Calculated properties

When substitutional chromium on the titanium site in tetragonal SrTiO$_{3}$ (I4/mcm) (charge +1, spin 1/2, about C1 symmetry, nucleus: Sr with 12 O at 2.65 to 2.95 Å, 3.31 Å from the atom with the most spin) is calculated with DD-PBE0 on HSE06 geometries (remark: some of the distortion may be the host's own; the isotropic part lacks core polarization), the isotropic ⁸⁷Sr hyperfine coupling constant is -0.39 MHz and the dipolar hyperfine coupling constant T of ⁸⁷Sr (A∥ = a$_{iso}$ + 2T) is -0.14 MHz.
When La on Al's site next to interstitial H in α-Al2O3 (R-3c) (charge 0, spin 1/2, about C1 symmetry, nucleus: Al with 6 O at 1.86 to 1.98 Å and 1 H at 1.90 Å, 1.9 Å from the atom with the most spin) is calculated with hybrid DFT (HSE06) (remark: this charge is never the stable one; the isotropic part lacks core polarization), the ²⁷Al isotropic hyperfine coupling constant is -29.3 MHz and the ²⁷Al anisotropic hyperfine constant b (A∥ = a + 2b) is 3.33 MHz.